HSE06 predicts that a neutral Mg vacancy in BaMgSiS4 (P21/m) (28-atom cell) has a computed largest Eg near the Fermi energy of 3.290 eV and a computed energy separation between the highest filled and lowest empty states of 3.290 eV. r2SCAN predicts that a neutral Ge self-interstitial in HfPtGe (Pnma) (24-atom host supercell) has a max. displacement of host atoms of 0.462 Å. HISS predicts that a (100) thin film of Zr₃Ta₂C₅ (approximately 14 Å thick, {211} in cubic notation, with molybdenum replacing the outermost tantalum) has a computed VBM–CBM gap of 0.0 eV. HSE06@PBE predicts that W₂MoS₆ (Cm) has a computed smallest direct gap of 1.536 eV. r2SCAN+SOC gives a neutral Pt vacancy (site 6 of 7) in Pt₁₁In₅ (P2/m) (Pt-rich limit, 32-atom supercell) (remark: doubtful: it includes the strain energy of another functional's geometry) an E_f of 1.0 eV. r2SCAN gives the (001) surface of ZrNiGe (Pnma) (10.9 Å film) a mean NN distance of 2.502 Å, a slab thickness between the outermost nuclei of 9.761 Å and a shortest nearest-neighbor distance of 2.336 Å. HSE06 gives Pt at the Si position (site 1 of 2) in SiO₂ (silicon(IV) oxide) (P2₁2₁2₁) (with 6.25% platinum) a computed largest Eg near the Fermi energy of 2.496 eV, a computed energy separation between the highest filled and lowest empty states of 2.073 eV, a total spin magnetic moment of the cell of 2 μ_B and a maximum local spin moment of 0.797 μ_B. When undoped SiO2 (quartz, P3121) is measured, the band gap is 9.0 eV (approximate). r2SCAN predicts that Re at the Ga position in hexagonal YGaO₃ (P6₃cm) (1-in-6 replacement) has a length of lattice vector a of 6.088 Å, a lattice constant c of 11.67 Å, a ⟨d⟩ from the doped site to its 5 NNs of 2.113 Å and a lattice volume change on a per-atom basis of 1.865 %. r2SCAN+rVV10 predicts that a (010)-oriented HfNbCoSi₂ surface (C2/m) (film 7.6 angstroms in thickness) has an E_vac − EF of 4.5 eV. r2SCAN+D3(BJ)+SOC predicts that Mg₄La₂PtPd (Amm2) (remark: doubtful: it includes the strain energy of another functional's geometry) has an E_form of -0.6 eV per atom. r2SCAN predicts that Mg₄MnNi₇ (C222₁) (dopant pair: middle) has a closest separation of the Mn atom pair of 4.173 Å. PBEsol predicts that Rb₆In₅GeAs₆ (P1) (widely separated impurity pair) (remark: doubtful) has a pair interaction energy (negative = attractive) of 0.060 eV. r2SCAN predicts that a neutral Pd vacancy in KNaPdS2 (Cmc21) (50-atom cell) has a maximum local spin moment of 0.216 μ_B. AM05 gives neutral antisite Al on the Ga sublattice in CoGa₂Al₆ (P31m) (54-atom host supercell) an electronic density of states near the Fermi level (within about 0.4 eV) of 0.289 states/eV per atom. r2SCAN gives a (110)-oriented Hf₃Co₂Cu surface (P4/mmm) (film 6.7 angstroms in thickness) an E_vac − EF of 4.0 eV. LDA gives Ir3Pt2Ni (P-1) a computed VBM–CBM gap of 0.0 eV.